[r²SCAN+rVV10] Fm-3m Ag(110) on Pmn21 AgCu2PS4(010): shortest distance across = 2.49 Å, interface dipole = -0.427 eV
[r²SCAN+rVV10] Pm-3n V3Ge(111) on P-3m1 Nd2O3(0001): shortest distance across = 1.90 Å, interface dipole = 1.21 eV
[r²SCAN+rVV10] cubic ScPt3(100) on top of tetragonal AgIn5Se8(001): shortest distance across = 2.48 Å, interface dipole = -0.877 eV
[r²SCAN+rVV10] Fm-3m Ag(111) on P-1 Mg2V2O7(010): shortest distance across = 2.32 Å, interface dipole = -0.487 eV
[r²SCAN+rVV10] cubic LaS(100) on top of tetragonal La2O2Te(103): shortest distance across = 2.44 Å, interface dipole = -0.267 eV
[r²SCAN+rVV10] fcc Cu(100) on top of orthorhombic Bi2SiO5(100): shortest distance across = 1.94 Å, interface dipole = 0.776 eV
[r²SCAN+rVV10] face-centered cubic Pb(100) on top of cubic RbI(100): shortest distance across = 3.78 Å, interface dipole = 0.472 eV
[r²SCAN+rVV10] MgCu2-type ScNi2(100) on top of rhombohedral CdCN2(01-12): shortest distance across = 2.11 Å, interface dipole = -0.559 eV
[r²SCAN+rVV10] CaF2-type NiSi2(111) on top of orthorhombic Ta3I7(001): shortest distance across = 2.72 Å, interface dipole = 0.118 eV
[r²SCAN+rVV10] tetragonal MoO2(100) on top of orthorhombic Y3TaO7(110): shortest distance across = 1.85 Å, interface dipole = 2.13 eV
[r²SCAN+rVV10] cubic TiC(100) on top of trigonal Mg3Sb2(10-11): shortest distance across = 2.18 Å, interface dipole = 0.733 eV
[r²SCAN+rVV10] monoclinic Co2Al9(001) on top of tetragonal PrSF(001): shortest distance across = 2.33 Å, interface dipole = -0.141 eV
[r²SCAN+rVV10] P-6m2 WC(10-10) on R-3m BaGeF6(11-20): shortest distance across = 2.90 Å, interface dipole = 0.0563 eV
[r²SCAN+rVV10] monoclinic NbAs2(20-1) on top of monoclinic LuTaO4(11-1): shortest distance across = 1.96 Å, interface dipole = 0.455 eV
[r²SCAN+rVV10] delafossite PtCoO2(0001) on top of trigonal SiO2(01-11): shortest distance across = 1.96 Å, interface dipole = 0.495 eV
[r²SCAN+rVV10] P63/mmc Nb2GaC(0001) on P2/c YTaO4(001): shortest distance across = 2.03 Å, interface dipole = 0.745 eV
[r²SCAN+rVV10] face-centered cubic Au(111) on top of NaCl-type TbN(100): shortest distance across = 2.36 Å, interface dipole = 2.18 eV
[r²SCAN+rVV10] hexagonal Hf2S(0001) on top of hexagonal CuAlO2(10-10): shortest distance across = 2.10 Å, interface dipole = 0.741 eV
[r²SCAN+rVV10] Im-3m Ta(100) on Fm-3m CaSe(100): shortest distance across = 2.72 Å, interface dipole = 1.43 eV
[r²SCAN+rVV10] tetragonal TiAl(110) on top of cubic VFeSb(100): shortest distance across = 2.47 Å, interface dipole = 0.408 eV
[r²SCAN+rVV10] trigonal Sb2Te(0001) on top of hexagonal Sr3GaN3(0001): shortest distance across = 2.84 Å, interface dipole = 1.02 eV
[r²SCAN+rVV10] Pnma PtSi(011) on I4/mmm Bi2O2Se(112): shortest distance across = 1.66 Å, interface dipole = 1.43 eV
[r²SCAN+rVV10] fcc Cu(100) on top of monoclinic Y2GeO5(110): shortest distance across = 2.03 Å, interface dipole = -0.0615 eV
[r²SCAN+rVV10] cubic RhSi(100) on top of tetragonal PrOI(001): shortest distance across = 3.12 Å, interface dipole = 0.790 eV
[r²SCAN+rVV10] tetragonal Hf3Te2(001) on top of M-fergusonite PrNbO4(110): shortest distance across = 3.08 Å, interface dipole = 0.160 eV
[r²SCAN+rVV10] cubic SrF2(110) on top of trigonal SiO2(01-11): shortest distance across = 1.59 Å
[r²SCAN+rVV10] Fm-3m Ag(100) on P63/mmc LiO(10-12), fit 2: shortest distance across = 2.10 Å, interface dipole = -0.927 eV
[r²SCAN+rVV10] trigonal SrMg2Bi2(0001) on top of trigonal SiO2(10-11), lattice match 3: shortest distance across = 1.84 Å
[r²SCAN+rVV10] inverse perovskite Ti3AlN(110) on top of orthorhombic Sc2Te3(001): shortest distance across = 2.76 Å, interface dipole = -1.12 eV
[r²SCAN+rVV10] monoclinic NbAs2(001) on top of rhombohedral SrCN2(01-12), lattice match 4: shortest distance across = 2.18 Å, interface dipole = 2.08 eV
[r²SCAN+rVV10] fcc Cu(100) on top of pyrochlore Gd2Ti2O7(100): shortest distance across = 1.94 Å, interface dipole = 0.695 eV
[r²SCAN+rVV10] cubic CoSi(100) on top of tetragonal AgTaF6(001): shortest distance across = 2.17 Å, interface dipole = -0.306 eV